inverse perovskite Sr3GeO (Pnma, No. 62), (100) surface, 14.2 Å thick film; HISS+SOC; conduction band minimum below the vacuum level 1.58 eV
HfPtGe (Pnma, No. 62), (001) surface, 19.1 Å thick film; DFT (LDA); work function φ 4.49 eV
Mg3TiRh4 (R-3m, No. 166); TM; density of states N(E) averaged over approximately EF ± 0.4 eV 0.407 states/eV per atom
La5Sn2O12 (C2/m); DFT-PBEsol; density of states N(E) averaged over approximately EF ± 0.4 eV 0.836 states/eV per atom
LaYRu2Pb2Si2 (P-1, No. 2); vdW-DF-cx (remark: doubtful: it includes the strain energy of another functional's geometry); formation energy referenced to the P21/m phases of LaRuPbSi and YRuPbSi 6.843 meV/atom
Ti4MnRh3 (P4/mmm, No. 123), (110) surface, 10.5 Å thick film; DFT-PBEsol; work function φ 4.44 eV
PdZn5 (P-62m, No. 189), (10-10) surface, 8.2 Å thick film; DFT-HSE06; computed Eg 0.00 eV
Mg3Zn4Se7 (R3m), neutral Se vacancy (site 4 of 7), 42-atom cell; DFT-PBEsol; computed widest gap in the density of states around EF 1.453 eV; computed energy of the lowest unoccupied state relative to the highest occupied state 1.453 eV
Sr4Cu3Ga (Pmm2, No. 25), substitutional Sn on the Cu site (site 2 of 3), 1 in every 12 substituted; DFT-PBEsol; density of states N(E) averaged over approximately EF ± 0.4 eV 0.647 states/eV per atom
In3Ga4AsSb6 (Cm), neutral Ga vacancy (site 3 of 4), 42-atom cell; DFT-PBEsol (remark: doubtful); net μ_spin per cell 0.361 μ_B; maximum local spin moment 0.042 μ_B
wolframite-type InTaO4, substitutional Sc on the In site, 1 in every 4 substituted; SCAN (remark: doubtful: it includes the strain energy of another functional's geometry); energy of substitution -5.21 eV
InAl3N2As2 (P3m1, No. 156); DFT-HSE06; computed Eg 0.00 eV
CeSi2 (I41/amd, No. 141), (110) surface, 8.6 Å thick film; DFT-r2SCAN (remark: doubtful: the average over energy may be far from the value at the Fermi level itself, and can even change the other way); density of states N(E) averaged over approximately EF ± 0.2 eV 1.676 states/eV per atom
Al6SbPAs4 (Cm, No. 8); PET-OMAD-S (machine-learned potential); K0 66 GPa
Ca3MgO4 (Cmmm, No. 65), substitutional In on the Mg site, 1 in every 4 substituted; r2SCAN+D3(BJ)-ATM; net μ_spin per cell 1 μ_B; maximum local spin moment 0.265 μ_B
Pd5S2 (P-1, No. 2), neutral S-site vacancy, S-rich limit, 28-atom supercell; MACE-MPA-0 (machine-learned potential); formation energy 1.36 eV
Au4In3Sn3Sb2 (Cm, No. 8), neutral Sn-on-Au antisite defect (next to 5 In and 3 Sb), 36-atom cell, chemical potentials of the pure elements; PET-OMAD-S (machine-learned potential); formation energy 0.95 eV
Ti4Mn2Rh4Au2Al3Ga (Fmm2, No. 42); DFT-HSE06; density of states N(E) averaged over approximately EF ± 0.4 eV 0.262 states/eV per atom; formation energy referenced to the P-4m2 phases of Ti2MnRh2AuGa2 and Ti2MnRh2AuAl2 -0.516 meV/atom
Hf4Co7Ge6 (Im-3m, No. 229), substitutional W on the Co site (6-fold site), 1 in every 14 substituted; HSEsol; density of states N(E) averaged over approximately EF ± 0.4 eV 0.274 states/eV per atom
In2GaBAs4 (Pmm2, No. 25), substitutional S on the As site (next to 2 B), 1 in every 16 substituted; HSE12; computed widest gap in the density of states around EF 0.301 eV; computed energy of the lowest unoccupied state relative to the highest occupied state 0.203 eV; net μ_spin per cell 1 μ_B; maximum local spin moment 0.332 μ_B
V4AuSiC2 (P-6m2, No. 187), (11-20) surface, 4.4 Å thick film; rMS-RPBEl; density of states N(E) averaged over approximately EF ± 0.2 eV 0.559 states/eV per atom
Ga6Ge5 (R-3c, No. 167), substitutional Pb on the Ga site, 1 in every 36 substituted; DFT (LDA) (remark: doubtful: it includes the strain energy of another functional's geometry); energy of substitution 0.97 eV
layered LiNbO2, substitutional Mn on the Nb site, 1 in every 8 substituted; HSEsol; computed energy of the lowest unoccupied state relative to the highest occupied state 0.493 eV; net μ_spin per cell 2 μ_B; maximum local spin moment 3.825 μ_B
HfTa4Si3 (I4/mcm, No. 140), (101) surface, 4.5 Å thick film; DFT-PBEsol; density of states N(E) averaged over approximately EF ± 0.2 eV 0.719 states/eV per atom
La6ZnIn5 (Cmmm, No. 65), (010) surface, 16.4 Å thick film; AM05 (remark: doubtful: the cells may differ in a second way, such as a distortion that only some of them made, so their differences needn't come from the stated change); density of states N(E) averaged over approximately EF ± 0.2 eV 0.705 states/eV per atom
SrAg2Zn (R3m, No. 160), neutral interstitial Ag, 32-atom cell, chemical potentials of the pure elements; DFT-PBEsol; formation energy 0.08 eV
LaZn2GaGe (Imm2, No. 44), (010) surface, 6.4 Å thick film; DFT (LDA) (remark: doubtful); density of states N(E) averaged over approximately EF ± 0.2 eV 0.575 states/eV per atom
Hf6Zn7 (R-3m, No. 166), (10-11) surface, 8.8 Å thick film; DFT-r2SCAN; density of states N(E) averaged over approximately EF ± 0.2 eV 0.939 states/eV per atom
YV2Pd9 (P4/mmm, No. 123), substitutional In on the Pd site (site 2 of 4), 1 in every 18 substituted; DFT-r2SCAN; energy of substitution -0.66 eV
SnHg3S4 (I-42m, No. 121), (100) surface, 12.0 Å thick film; DFT-r2SCAN; surface energy γ 0.16 J/m^2
NbSn2Se3S3 (Cm); r2SCAN+D3(BJ)-ATM; formation energy -0.67 eV/atom
Pt4Pd4Bi (I4/mmm); MACE-MPA-0 (machine-learned potential); formation energy -0.12 eV/atom